Simulation summary

Crystal & System & Functional & Interatomic distance between bonded antimony and chlorine atoms [Å] & d(Sb–O$_{oxo}$) [Å] & Shortest Sb–OH bond length [Å] & Maximum Sb–O bond length to a hydroxide ligand [Å] \\
\hline
aqueous [SbOCl(OH)4]²⁻ & octahedral, singlet & B3LYP-D4/C-PCM with no outer waters & 2.609 & 1.907 & 2.027 & 2.054 \\